With r²SCAN, we obtain for a neutral vacant Ti site (Va_Ti) in ZrTi2In5 (I4/mmm) (32-atom simulation cell, with respect to the elemental phases) a defect formation enthalpy ΔHf of 1.1 eV.
Calculations on a neutral vacant H site (Va_H) (site 2 of 4) in α′-aluminium hydride (Al-rich environment, 72 atoms per supercell) with HSE (remark: doubtful: it includes the strain energy of another functional's geometry) yield a defect formation enthalpy ΔHf of 1.3 eV.
With LDA, we obtain for a neutral interstitial Ar atom (Ar_i) in ZrVI6 (P-31m) (24-atom simulation cell, with respect to the elemental phases) (remark: not the ground state; doubtful: it includes the strain energy of another functional's geometry) a defect formation enthalpy ΔHf of 0.7 eV.
With r²SCAN, we obtain for a neutral vacant Ni site (Va_Ni) (site 4 of 5) in Mn2FePdNi8 (Amm2) (24-atom simulation cell, with respect to the elemental phases) a defect formation enthalpy ΔHf of 2.0 eV.
Calculations on a neutral Hf-on-Ta antisite (site 3 of 3) in HfTa3Nb2N6 (P3m1) (48-atom cell, from the pure elements) with r²SCAN (remark: doubtful) yield a defect formation enthalpy ΔHf of -1.0 eV.
With r²SCAN, we obtain for a neutral vacant Ti site (Va_Ti) (next to 4 C and 2 N) in Hf3Ti2C2N3 (Imm2) (50-atom simulation cell, with respect to the elemental phases) a defect formation enthalpy ΔHf of 4.8 eV.
Calculations on a neutral vacant K site (Va_K) (site 2 of 2) in K2SnHfSe4 (P2/m) (32-atom simulation cell, with respect to the elemental phases) with SCAN (remark: doubtful: it includes the strain energy of another functional's geometry) yield a defect formation enthalpy ΔHf of 1.9 eV.
Calculations on a neutral interstitial C atom (C_i) in ScZr3Sn2 (P-4m2) (24-atom simulation cell, with respect to the elemental phases) with SevenNet-l3i5 (machine-learned potential) yield a defect formation enthalpy ΔHf of -1.1 eV.
With r²SCAN, we obtain for a neutral Ni-on-Sn antisite (Ni_Sn) in Y6NiSn2 (P-62m) (27-atom simulation cell, with respect to the elemental phases) (remark: doubtful) a defect formation enthalpy ΔHf of 0.6 eV.
With GGA-PBEsol, we obtain for a neutral Mg-on-Al antisite (site 1 of 3) in Mg5Al9 (R-3m) (56-atom cell, Mg-rich) a defect formation enthalpy ΔHf of 0.3 eV.
With MS1, we obtain for a neutral vacant Mn site (Va_Mn) in TaMnFeSn (F-43m) (32-atom simulation cell, with respect to the elemental phases) (remark: doubtful: it includes the strain energy of another functional's geometry) a defect formation enthalpy ΔHf of 6.0 eV.
With r²SCAN, we obtain for a neutral vacant Cu site (Va_Cu) in CoNiCuAl2 (P3m1) (30-atom simulation cell, with respect to the elemental phases) a defect formation enthalpy ΔHf of 1.9 eV.
Calculations on a neutral vacant In site (Va_In) (next to 3 Bi and 9 In) in In5Bi (R32) (In-rich environment, 24 atoms per supercell) with GGA-PBEsol (remark: doubtful) yield a defect formation enthalpy ΔHf of 0.4 eV.
Calculations on the neutral O self-interstitial (O_i) in HfNbTi2O8 (C222) (36-atom simulation cell, with respect to the elemental phases) with GGA-PBEsol (remark: doubtful) yield a defect formation enthalpy ΔHf of -2.3 eV.
Calculations on a neutral P vacancy in La3NPBi (P21/m) (24-atom cell, from the pure elements) with GGA-PBEsol yield a defect formation enthalpy ΔHf of 3.6 eV.
Calculations on a neutral P-on-Cu antisite (P_Cu) in YCu4P2 (P4_2/mnm) (28-atom simulation cell, with respect to the elemental phases) with r²SCAN yield a defect formation enthalpy ΔHf of 1.6 eV.
Calculations on a neutral vacant Se site (Va_Se) (3-fold site) in Ga2SSe2 (Cm) (30-atom simulation cell, with respect to the elemental phases) with MS0 (remark: doubtful: it includes the strain energy of another functional's geometry) yield a defect formation enthalpy ΔHf of 2.9 eV.
With HSE, we obtain for a neutral Cs-on-Rb antisite (Cs_Rb) in CsRbK2OI2 (I4mm) (35-atom simulation cell, with respect to the elemental phases) (remark: doubtful: it includes the strain energy of another functional's geometry) a defect formation enthalpy ΔHf of -0.1 eV.
With r²SCAN+D3(BJ)-ATM, we obtain for a neutral vacant Ti site (Va_Ti) (14-fold site) in Ti5Ge3 (Fmmm) (Ti-rich environment, 32 atoms per supercell) a defect formation enthalpy ΔHf of 2.5 eV.
Calculations on a neutral Y vacancy (5-fold site) in Y8GeSe3S3 (R-3m) (30-atom cell, from the pure elements) with r²SCAN yield a defect formation enthalpy ΔHf of 2.3 eV.
Calculations on a neutral O interstitial in Nb15In (Pm-3m) (32-atom cell, In-rich) with MACE-MPA-0 (machine-learned potential) yield a defect formation enthalpy ΔHf of -2.7 eV.
Calculations on a neutral vacant Pt site (Va_Pt) (10-fold site) in Pt5InBi (P4/mmm) (28-atom simulation cell, with respect to the elemental phases) with r²SCAN+SOC (remark: doubtful: it includes the strain energy of another functional's geometry) yield a defect formation enthalpy ΔHf of 0.6 eV.
With r²SCAN+SOC, we obtain for a neutral vacant Ag site (Va_Ag) (site 2 of 3) in Ag3Cu (P4/nmm) (Cu-rich environment, 32 atoms per supercell) (remark: doubtful: it includes the strain energy of another functional's geometry) a defect formation enthalpy ΔHf of 0.8 eV.
Calculations on a neutral Y vacancy (site 1 of 2) in Y3VPd12 (P4/mmm) (32-atom cell, from the pure elements) with GGA-PBEsol yield a defect formation enthalpy ΔHf of 5.7 eV.
Calculations on a neutral vacant Te site (Va_Te) (site 1 of 5) in ordered Cd0.8Zn0.2Te (Cm) (30-atom simulation cell, with respect to the elemental phases) with r²SCAN yield a defect formation enthalpy ΔHf of 2.8 eV.
With GGA-PBEsol, we obtain for the neutral Pt self-interstitial (Pt_i) in La3RhPt2Sn3 (P31m) (27-atom simulation cell, with respect to the elemental phases) a defect formation enthalpy ΔHf of 1.9 eV.
Calculations on a neutral Nb-on-Hf antisite (Nb_Hf) in Hf2NbC3 (P-3m1) (24-atom simulation cell, with respect to the elemental phases) with LDA (remark: doubtful: it includes the strain energy of another functional's geometry) yield a defect formation enthalpy ΔHf of 0.9 eV.
With r²SCAN+D3(BJ), we obtain for a neutral vacant Ga site (Va_Ga) (site 6 of 8) in ordered GaP0.375As0.625 (Cm) (32-atom simulation cell, with respect to the elemental phases) (remark: doubtful: it includes the strain energy of another functional's geometry) a defect formation enthalpy ΔHf of 3.7 eV.
Calculations on a neutral vacant Ag site (Va_Ag) (site 1 of 3) in Ag6Zn6Sn (C2/m) (26-atom simulation cell, with respect to the elemental phases) with r²SCAN yield a defect formation enthalpy ΔHf of 0.6 eV.
With HSE, we obtain for a neutral H interstitial in In2Ga2P3As (R3m) (48-atom cell, from the pure elements) (remark: doubtful: it includes the strain energy of another functional's geometry) a defect formation enthalpy ΔHf of 1.6 eV.
With GGA-PBEsol, we obtain for a neutral vacant B site (Va_B) in PbGaBO4 (Pnma) (28-atom simulation cell, with respect to the elemental phases) a defect formation enthalpy ΔHf of 10.4 eV.
Calculations on a neutral vacant Fe site (Va_Fe) (site 2 of 2) in FeNi2 (P-62m) (Fe-rich environment, 27 atoms per supercell) with HSE (remark: doubtful: it includes the strain energy of another functional's geometry) yield a defect formation enthalpy ΔHf of 0.5 eV.